Crystal	Symmetry	System	Functional	Remark	Result
SnGe8Si3	P3m1	P incorporated on the Ge sublattice (site 1 of 8), 1 in 32	WC	doubtful	net spin moment of the cell 0.000 μB; largest spin moment on one atom 0.000 μB
GaAl2P3	P6_3mc	neutral vacancy on the P sublattice (next to 4 Al), 36-atom cell	WC	doubtful	net spin moment of the cell 0.243 μB; largest spin moment on one atom 0.016 μB
SrCaNI	P63mc	S substituting for I, 1 in 8	PBEsol	doubtful: the moment doesn't fit the electron count, so bands are partly filled on this k-mesh	net spin moment of the cell 0.896 μB; largest spin moment on one atom 0.262 μB
Ti2AgAl3	R-3m	Si incorporated on the Al sublattice, 1 in 12	rMS-RPBEl	doubtful	net spin moment of the cell 5.503 μB
TiSi3O8	P3	B incorporated on the Si sublattice (site 2 of 3), 1 in 9	r2SCAN	-	net spin moment of the cell 1 μB; largest spin moment on one atom 0.189 μB
YZr2Ni9	P4/mmm	neutral vacancy on the Y sublattice, 48-atom cell	LDA (VWN)	-	net spin moment of the cell 0.000 μB; largest spin moment on one atom 0.000 μB
LiFeW2O8	C2/c	Ni incorporated on the Fe sublattice, 1 in 4	r2SCAN+rVV10	not the ground state	net spin moment of the cell 16 μB; largest spin moment on one atom 4.023 μB
MgCd5S6	R3	Sb incorporated on the S sublattice (site 4 of 4), 16.7% Sb	LDA	doubtful	net spin moment of the cell 0.423 μB; largest spin moment on one atom 0.239 μB
CsLaSTe	R3m	neutral vacancy on the Te sublattice, 28-atom cell	r2SCAN	doubtful: the moment doesn't fit the electron count, so bands are partly filled on this k-mesh	net spin moment of the cell 1.41 μB; largest spin moment on one atom 0.077 μB
B-Ta2O5	C2/c	Ga substituting for Ta, 8.33% Ga	TM	-	net spin moment of the cell 1.999 μB; largest spin moment on one atom 0.663 μB
Rb6AlSb3	P2_1/m	Si incorporated on the Al sublattice, 1 in 4	r2SCAN	doubtful: the moment doesn't fit the electron count, so bands are partly filled on this k-mesh	net spin moment of the cell 0.750 μB; largest spin moment on one atom 0.194 μB
Cs3ClBr2	P-3m1	neutral vacancy on the Cs sublattice (next to 3 Br and 3 Cl), 24-atom cell	r2SCAN+D3(BJ)	-	net spin moment of the cell 0.963 μB; largest spin moment on one atom 0.169 μB
CsZn2BO3Cl2	R32	neutral B self-interstitial, 36-atom cell	r2SCAN	-	net spin moment of the cell 1 μB; largest spin moment on one atom 0.105 μB
YZnGeN3	Cc	Ga incorporated on the Ge sublattice, 1 in 6	r2SCAN-L	-	net spin moment of the cell 1 μB; largest spin moment on one atom 0.292 μB
MgZnIn4O8	R3m	Cd incorporated on the In sublattice (4-fold site), 25% Cd	r2SCAN+D4	-	net spin moment of the cell 1 μB; largest spin moment on one atom 0.155 μB
BGe5N8	P1	close pair	r2SCAN	doubtful: the moment doesn't fit the electron count, so bands are partly filled on this k-mesh	net spin moment of the cell 1.5 μB; largest spin moment on one atom 0.587 μB
Cd7HgSe7Te	P3m1	Au incorporated on the Cd sublattice (site 1 of 7), 1 in 21	HSE06	doubtful	net spin moment of the cell 0.000 μB; largest spin moment on one atom 0.049 μB
MoBr4	C2/m	Se incorporated on the Br sublattice (site 1 of 3), 1 in 24	rVV10	-	net spin moment of the cell 4.998 μB; largest spin moment on one atom 0.748 μB
ZnIrF6	R-3	Sb incorporated on the Ir sublattice, 1 in 4	r2SCAN	-	net spin moment of the cell 2 μB; largest spin moment on one atom 0.400 μB
In3Al3N4P2	P1	Ge substituting for P (next to 4 Al), 1 in 4	HSE06	doubtful	net spin moment of the cell 0.333 μB; largest spin moment on one atom 0.118 μB
Fe2Co2PtNi3	Pmm2	neutral Fe vacancy (next to 2 Co, 6 Ni and 4 Pt), 32-atom cell	HSE06	-	net spin moment of the cell 48.36 μB; largest spin moment on one atom 3.537 μB
Mo4S5Se2Te	-	Sb substituting for Se (site 2 of 2) in a sheet, 1 in 8	PBEsol	-	net spin moment of the cell 1 μB; largest spin moment on one atom 0.155 μB
YGaAl2N4	Pm	neutral vacancy on the N sublattice (next to 1 Al, 2 Ga and 1 Y), 32-atom cell	rMGGAC	-	net spin moment of the cell 1 μB; largest spin moment on one atom 0.151 μB
Zn2SnSiN4	I-4	neutral Zn-on-Si antisite, 40-atom cell	HSE06	doubtful	net spin moment of the cell 0.250 μB; largest spin moment on one atom 0.037 μB